With LAK on r2SCAN geometries, we obtain for an O atom (bonded to 2 Ga and 1 Zn; 3.87 Å from the defect) at interstitial H (charge +1; as a hydroxyl; nearest metals Zn at 2.4 Å, Zn at 2.5 Å, In at 2.7 Å, Ga at 2.7 Å and Zn at 2.8 Å) in amorphous InGaZnO₄ quenched at 3 K/ps (remark: such values missed their lab check; a learned potential made the glass; includes a lasting rearrangement of the glass) a ¹⁷O C_Q of 3.58 MHz.